Relaxed structures from a DFT study of N on O's site near the interface of Al2SiO5 on GaN(0001)

They can include metastable forms and reference structures, such as a clean host or a free molecule. Learned potentials proposed many of the starting structures, and made any amorphous part.

A periodic cell (Al30Ga75H4N76O75Si15, charge +3), relaxed in HSE06:
275
Lattice="11.4785 0 0 -0.4415 11.47 0 0.5053 -0.5656 23.5528" pbc="T T T"
N 4.967 6.291 0.027
N 3.575 0.922 0.054
N 0.462 1.659 0.088
N 2.696 3.958 0.1
N 8.059 5.546 0.105
N 10.272 7.836 0.077
N 7.235 8.602 0.088
N 0.984 10.132 0.061
N 9.37 10.866 0.104
Ga 8.447 0.714 0.524
Ga 5.371 1.49 0.508
Ga 7.561 3.727 0.578
Ga 4.5 4.508 0.603
Ga 1.412 5.289 0.635
Ga 9.865 5.997 0.633
Ga 3.622 7.534 0.589
Ga 5.845 9.832 0.599
Ga 2.796 10.563 0.628
Ga 2.235 2.191 0.715
Ga 10.677 2.998 0.67
Ga 6.7 6.826 0.679
Ga 0.579 8.322 0.663
Ga -0.344 11.375 0.743
Ga 8.939 9.078 0.755
N 8.45 0.681 2.505
N 5.38 1.439 2.493
N 7.58 3.731 2.545
N 2.273 2.187 2.639
N 10.669 2.97 2.616
N 4.495 4.49 2.573
N 1.408 5.287 2.59
N 9.808 6.029 2.593
N 6.709 6.803 2.626
N 3.598 7.554 2.566
N 0.546 8.325 2.598
N 5.831 9.877 2.559
N 2.736 10.615 2.583
N 8.932 9.095 2.67
N -0.366 11.373 2.66
Ga 6.696 0.186 3.19
Ga 3.627 0.922 3.214
Ga 8.892 2.457 3.197
Ga 5.815 3.216 3.18
Ga 2.729 3.991 3.204
Ga 11.127 4.755 3.227
Ga 8.033 5.513 3.206
Ga 4.928 6.278 3.191
Ga 1.857 7.052 3.244
Ga 10.26 7.808 3.241
Ga 7.141 8.591 3.23
Ga 4.059 9.339 3.192
Ga 9.331 10.896 3.247
Ga 0.508 1.694 3.27
Ga 0.981 10.107 3.251
N 5.809 3.214 5.149
N 6.695 0.179 5.16
N 3.607 0.926 5.18
N 0.505 1.688 5.224
N 8.896 2.449 5.167
N 2.712 3.979 5.168
N 11.118 4.743 5.181
N 8.026 5.51 5.177
N 4.919 6.277 5.156
N 1.835 7.051 5.194
N 10.245 7.821 5.192
N 7.131 8.588 5.191
N 4.042 9.347 5.156
N 0.957 10.114 5.204
N 9.333 10.89 5.201
Ga 11.544 -0.097 5.843
Ga 8.45 0.68 5.828
Ga 5.365 1.44 5.8
Ga 2.28 2.2 5.815
Ga 10.655 2.968 5.809
Ga 7.57 3.718 5.777
Ga 4.479 4.489 5.762
Ga 1.403 5.259 5.8
Ga 9.806 6.031 5.775
Ga 6.682 6.789 5.762
Ga 3.608 7.564 5.78
Ga 0.528 8.336 5.833
Ga 8.909 9.094 5.794
Ga 5.795 9.867 5.788
Ga 2.723 10.613 5.822
N 4.46 4.478 7.728
N 9.818 6.037 7.731
N 6.669 6.782 7.744
N 3.598 7.56 7.73
N 11.524 -0.104 7.824
N 8.447 0.676 7.811
N 5.349 1.441 7.771
N 2.259 2.191 7.796
N 10.645 2.967 7.787
N 7.563 3.713 7.761
N 1.396 5.258 7.761
N 0.53 8.352 7.798
N 8.91 9.089 7.759
N 5.778 9.869 7.752
N 2.707 10.608 7.795
Ga 8.049 5.518 8.247
Ga 4.87 6.258 8.324
Ga 7.125 8.6 8.292
Ga 6.666 0.17 8.395
Ga 3.59 0.912 8.409
Ga 0.483 1.684 8.403
Ga 8.893 2.458 8.41
Ga 5.774 3.228 8.36
Ga 2.707 3.984 8.385
Ga 11.118 4.751 8.373
Ga 1.848 7.048 8.374
Ga 10.245 7.821 8.373
Ga 4.022 9.319 8.415
Ga 9.315 10.854 8.445
Ga 0.954 10.131 8.472
N 8.067 5.553 10.204
N 7.107 8.574 10.242
N 4.872 6.231 10.303
N 1.86 7.039 10.309
N 10.276 7.811 10.338
N 6.643 0.172 10.37
N 3.579 0.914 10.384
N 0.445 1.682 10.386
N 5.76 3.247 10.355
N 2.692 3.986 10.371
N 11.116 4.75 10.357
N 4.012 9.286 10.376
N 8.869 2.498 10.46
Ga 6.642 6.789 10.543
N 0.939 10.167 10.507
N 9.255 10.838 10.452
Ga 7.515 3.81 10.789
Ga 5.331 1.446 10.949
Ga 2.232 2.191 10.896
Ga 1.404 5.298 10.943
Ga 9.812 6.047 10.882
Ga 0.57 8.316 10.937
Ga 5.778 9.818 10.913
Ga 8.379 0.685 11.008
Ga 10.666 2.996 11.006
Ga 4.426 4.501 11.025
Ga 8.855 8.99 11.008
Ga 11.443 -0.08 11.055
Ga 3.596 7.515 11.088
Ga 2.773 10.592 11.111
O 6.815 6.064 12.495
H 8.8 8.504 12.482
N 7.286 4.936 12.622
O 1.043 8.161 12.736
O 5.955 9.666 12.699
O 5.316 1.651 12.842
O 2.178 2.136 12.774
O 9.809 5.694 12.819
O 3.593 7.016 12.842
O 11.027 0.377 12.926
O 8.178 0.868 12.907
O 11.056 3.147 12.924
O 4.272 4.167 12.939
O 1.224 5.427 12.862
O 3.332 10.554 12.878
Al 0.573 1.764 13.549
Al 11.217 4.803 13.502
Al 3.783 2.281 13.628
Al 6.704 1.228 13.844
Al 2.201 6.637 13.763
Al 9.499 0.153 13.921
Al 8.454 5.628 13.947
O 8.118 10.027 14.085
Si 0.62 8.795 14.153
Si 6.46 9.816 14.163
O 10.543 8.855 14.363
O 1.372 10.182 14.439
Si 2.873 10.843 14.376
Si 4.363 4.793 14.468
O 3.39 0.943 14.698
O 8.103 7.109 14.785
O 6.405 -0.24 14.892
O 5.656 5.645 14.875
Al 8.952 8.696 14.907
O 7.048 2.441 14.979
O 4.121 3.278 15.147
O 8.776 4.425 15.089
O 3.028 5.532 15.1
O 1.191 7.512 15.058
O 0.722 1.672 15.22
O 6.031 8.658 15.177
O 11.245 5.21 15.279
O 9.619 0.745 15.498
Al 6.457 7.034 15.57
O 3.619 10.324 15.808
Si 9.903 4.692 16.145
Al 0.194 6.751 16.435
Si 6.732 2.472 16.532
O 8.816 9.27 16.476
Al 5.653 -0.367 16.607
Al 1.144 0.842 16.611
O 5.38 1.507 16.763
Al 3.691 2.394 16.757
O 10.225 3.321 16.937
O 0.849 10.589 16.883
O 1.814 3.477 16.99
Al 2.818 5.011 16.956
O 9.795 6.105 16.982
Al 9.553 1.364 17.069
O 6.634 3.923 17.164
O 2.764 0.987 17.335
O 1.522 6.153 17.42
O 6.71 6.842 17.355
O 11.238 8.152 17.367
Al 2.72 10.641 17.394
O 7.816 1.646 17.491
O 3.934 6.637 17.639
O 6.609 10.235 17.642
O 4.06 3.892 17.741
Al 0.331 3.194 17.825
Si 8.196 9.751 17.833
O 11.384 1.356 17.934
Si 0.461 9.424 17.963
Al 8.559 6.734 18.242
O 2.091 9.048 18.181
O 4.286 10.816 18.172
O 9.401 -0.259 18.284
Si 5.375 6.936 18.406
Al 2.449 7.313 18.452
Al 5.622 4.086 18.578
O 8.353 8.419 18.776
O 5.173 8.355 19.089
O 11.347 4.1 19.225
O 8.848 5.29 19.237
Al 5.524 10.109 19.19
O 11.264 10.158 19.189
Al 10.804 0.13 19.308
Al 7.554 1.726 19.393
O 9.185 2.533 19.41
O 5.616 5.665 19.378
O 6.204 2.803 19.604
Si 9.773 4.063 19.681
O 7.109 0.053 19.954
O 2.085 6.938 20.041
O 10.689 0.897 20.933
O 5.345 10.001 21.056
O 1.729 -0.389 21.313
O 7.662 1.985 21.323
O 1.419 2.561 21.325
O 10.096 3.798 21.305
O 2.332 4.719 21.322
O 9.382 7.306 21.3
O 8.034 9.837 21.348
O 4.606 2.588 21.404
O 6.338 7.525 21.399
O 2.92 9.012 21.391
Si 6.223 2.926 21.531
O 6.626 4.482 21.474
O 0.282 6.02 21.477
Si 2.431 6.348 21.5
O 4.074 6.67 21.457
O 0.23 8.634 21.469
Si 6.745 10.774 21.492
Al 9.433 2.124 21.587
Al 0.462 4.228 21.591
Al 5.683 5.911 21.636
Al 4.6 8.454 21.636
Al 0.842 0.986 21.794
Al 3.054 3.195 21.808
Al 7.929 8.133 21.754
Si 1.512 9.58 21.842
Si 10.868 7.306 21.875
H 4.023 0.357 22.588
H 8.528 4.997 22.639
H 9.882 10.221 22.641
N 7.165 -0.351 23.257
N 6.31 2.69 23.421
N 2.325 6.52 23.37
N 9.451 1.923 23.464
N 11.681 4.163 23.528
N 4.618 8.741 23.548

A periodic cell (Al30Ga75H4N76O75Si15, charge +3, net moment 2 μB), relaxed in HSE06:
275
Lattice="11.4785 0 0 -0.4415 11.47 0 0.5053 -0.5656 23.5528" pbc="T T T"
N 4.972 6.293 0.031
N 3.58 0.924 0.056
N 0.466 1.661 0.087
N 2.7 3.96 0.104
N 8.064 5.549 0.105
N 10.278 7.838 0.082
N 7.239 8.604 0.088
N 0.989 10.134 0.063
N 9.374 10.869 0.104
Ga 8.452 0.719 0.519
Ga 5.376 1.492 0.509
Ga 7.566 3.729 0.576
Ga 4.505 4.51 0.606
Ga 1.418 5.293 0.641
Ga 9.868 6.001 0.638
Ga 3.628 7.536 0.591
Ga 5.85 9.835 0.598
Ga 2.801 10.565 0.628
Ga 2.239 2.192 0.716
Ga 10.68 2.998 0.671
Ga 6.705 6.828 0.68
Ga 0.584 8.325 0.665
Ga -0.339 11.377 0.742
Ga 8.943 9.081 0.755
N 8.457 0.686 2.504
N 5.387 1.443 2.496
N 7.587 3.734 2.545
N 2.28 2.189 2.64
N 10.674 2.973 2.618
N 4.503 4.492 2.577
N 1.415 5.29 2.595
N 9.814 6.032 2.597
N 6.716 6.805 2.627
N 3.605 7.556 2.569
N 0.552 8.328 2.601
N 5.838 9.879 2.56
N 2.744 10.618 2.584
N 8.938 9.098 2.671
N -0.359 11.375 2.66
Ga 6.703 0.189 3.189
Ga 3.634 0.925 3.215
Ga 8.898 2.46 3.198
Ga 5.823 3.22 3.183
Ga 2.737 3.993 3.206
Ga 11.133 4.758 3.228
Ga 8.039 5.515 3.209
Ga 4.935 6.28 3.193
Ga 1.865 7.055 3.246
Ga 10.267 7.811 3.243
Ga 7.148 8.594 3.23
Ga 4.067 9.341 3.193
Ga 9.337 10.899 3.245
Ga 0.515 1.696 3.269
Ga 0.988 10.11 3.251
N 6.703 0.182 5.16
N 3.617 0.929 5.182
N 0.516 1.691 5.223
N 8.903 2.453 5.172
N 5.82 3.218 5.155
N 2.723 3.982 5.17
N 11.126 4.748 5.183
N 8.034 5.512 5.182
N 4.929 6.28 5.159
N 1.845 7.054 5.195
N 10.253 7.823 5.195
N 7.139 8.591 5.191
N 4.051 9.35 5.158
N 0.966 10.117 5.204
N 9.342 10.893 5.199
Ga 11.553 -0.095 5.842
Ga 8.458 0.681 5.824
Ga 5.374 1.444 5.802
Ga 2.29 2.203 5.816
Ga 10.667 2.97 5.806
Ga 7.579 3.723 5.785
Ga 4.488 4.494 5.767
Ga 1.413 5.263 5.801
Ga 9.812 6.034 5.779
Ga 6.69 6.793 5.766
Ga 3.618 7.567 5.783
Ga 0.537 8.339 5.832
Ga 8.917 9.097 5.793
Ga 5.803 9.87 5.789
Ga 2.732 10.616 5.822
N 4.473 4.484 7.734
N 9.824 6.038 7.739
N 6.681 6.787 7.747
N 3.61 7.563 7.732
N 11.534 -0.102 7.822
N 8.456 0.675 7.808
N 5.361 1.447 7.775
N 2.272 2.195 7.797
N 10.661 2.969 7.782
N 7.575 3.72 7.783
N 1.409 5.262 7.761
N 0.541 8.355 7.796
N 8.919 9.092 7.757
N 5.788 9.873 7.754
N 2.717 10.612 7.795
Ga 8.056 5.533 8.264
Ga 4.884 6.265 8.336
Ga 7.135 8.604 8.296
Ga 6.676 0.172 8.397
Ga 3.601 0.915 8.412
Ga 0.497 1.686 8.401
Ga 8.914 2.451 8.396
Ga 5.779 3.232 8.365
Ga 2.719 3.989 8.389
Ga 11.131 4.753 8.371
Ga 1.86 7.051 8.374
Ga 10.256 7.826 8.37
Ga 4.031 9.322 8.415
Ga 9.326 10.855 8.443
Ga 0.965 10.133 8.47
N 8.073 5.558 10.247
N 7.12 8.582 10.245
N 11.133 4.749 10.348
N 4.886 6.241 10.31
N 1.87 7.043 10.308
N 10.285 7.815 10.329
N 6.652 0.177 10.371
N 3.593 0.919 10.386
N 0.46 1.682 10.381
N 8.897 2.486 10.45
N 5.78 3.256 10.379
N 2.71 3.989 10.373
N 4.021 9.291 10.374
N 9.266 10.84 10.449
N 0.949 10.169 10.504
Ga 6.66 6.807 10.588
Ga 7.553 3.796 10.713
Ga 2.244 2.194 10.897
Ga 1.419 5.3 10.943
Ga 9.835 6.051 10.879
Ga 0.577 8.319 10.934
Ga 5.785 9.823 10.913
Ga 8.389 0.681 11.01
Ga 5.341 1.449 10.963
Ga 10.688 2.998 11.003
Ga 8.87 8.994 11.005
Ga 11.454 -0.078 11.051
Ga 4.437 4.513 11.051
Ga 3.603 7.523 11.096
Ga 2.781 10.595 11.11
O 6.469 6.069 12.514
H 8.822 8.505 12.478
N 7.077 5.017 12.738
O 1.016 8.155 12.736
O 5.944 9.655 12.698
O 2.173 2.123 12.772
O 9.87 5.725 12.795
O 11.024 0.374 12.919
O 8.176 0.867 12.904
O 5.313 1.651 12.852
O 11.063 3.146 12.92
O 1.241 5.418 12.859
O 3.577 7.038 12.851
O 3.331 10.549 12.878
O 4.228 4.16 12.955
Al 0.571 1.757 13.547
Al 11.236 4.799 13.503
Al 3.774 2.279 13.635
Al 6.706 1.231 13.85
Al 2.194 6.636 13.772
Al 9.495 0.139 13.912
Al 8.49 5.649 13.856
O 8.105 10.022 14.075
Si 0.604 8.794 14.153
Si 6.446 9.81 14.163
O 10.529 8.869 14.373
O 1.364 10.178 14.431
Si 2.866 10.836 14.374
Si 4.334 4.782 14.488
O 3.378 0.934 14.698
O 8.072 7.105 14.711
O 6.395 -0.244 14.89
Al 8.932 8.684 14.888
O 7.06 2.426 14.998
O 8.796 4.429 14.989
O 5.593 5.64 14.955
O 2.988 5.517 15.104
O 1.174 7.512 15.06
O 0.708 1.666 15.22
O 4.103 3.265 15.16
O 6.023 8.654 15.178
O 11.248 5.202 15.281
O 9.613 0.715 15.492
Al 6.447 7.023 15.56
O 3.609 10.316 15.807
Si 9.876 4.685 16.102
Al 0.182 6.74 16.435
Si 6.723 2.46 16.544
O 8.774 9.216 16.47
Al 5.641 -0.374 16.607
Al 1.128 0.823 16.605
O 5.368 1.5 16.77
Al 3.668 2.389 16.767
O 10.189 3.31 16.896
O 9.749 6.093 16.944
O 0.831 10.57 16.876
O 1.808 3.465 16.983
Al 2.805 5.004 16.96
Al 9.538 1.343 17.056
O 6.637 3.913 17.174
O 2.745 0.972 17.335
O 6.709 6.842 17.35
O 1.511 6.147 17.424
O 11.218 8.134 17.38
Al 2.709 10.629 17.393
O 7.809 1.631 17.501
O 3.926 6.633 17.641
O 6.598 10.229 17.642
O 4.049 3.886 17.75
Al 0.303 3.188 17.782
Si 8.181 9.732 17.828
O 11.36 1.351 17.917
Si 0.447 9.41 17.963
Al 8.538 6.729 18.226
O 2.078 9.038 18.178
O 4.274 10.806 18.172
O 9.4 -0.283 18.267
Si 5.37 6.933 18.401
Al 2.443 7.305 18.453
Al 5.615 4.083 18.579
O 8.342 8.412 18.785
O 5.17 8.35 19.09
O 11.329 4.106 19.173
O 8.843 5.298 19.234
Al 5.517 10.105 19.189
O 11.262 10.155 19.19
Al 10.794 0.121 19.299
Al 7.548 1.727 19.398
O 9.175 2.538 19.421
O 5.615 5.664 19.375
O 6.196 2.801 19.61
Si 9.774 4.071 19.669
O 7.111 0.052 19.954
O 2.087 6.938 20.046
O 10.689 0.896 20.924
O 5.347 10 21.055
O 1.731 -0.387 21.315
O 7.66 1.984 21.327
O 1.416 2.565 21.331
O 10.115 3.804 21.292
O 2.335 4.72 21.33
O 9.386 7.304 21.307
O 4.605 2.581 21.413
O 6.34 7.525 21.402
O 2.923 9.013 21.393
O 8.037 9.839 21.35
Si 6.221 2.925 21.533
O 6.624 4.481 21.475
O 0.289 6.022 21.483
Si 2.433 6.349 21.504
O 4.076 6.67 21.461
O 0.234 8.636 21.473
Si 6.747 10.774 21.49
Al 9.435 2.131 21.572
Al 0.467 4.231 21.611
Al 5.686 5.912 21.638
Al 4.604 8.454 21.637
Al 0.84 0.987 21.79
Al 3.055 3.195 21.812
Al 7.933 8.134 21.751
Si 1.516 9.582 21.843
Si 10.872 7.307 21.879
H 4.029 0.36 22.59
H 8.536 5.003 22.64
H 9.887 10.223 22.641
N 7.169 -0.35 23.257
N 6.314 2.692 23.425
N 2.33 6.522 23.375
N 9.456 1.928 23.455
N 11.685 4.167 23.539
N 4.623 8.743 23.549
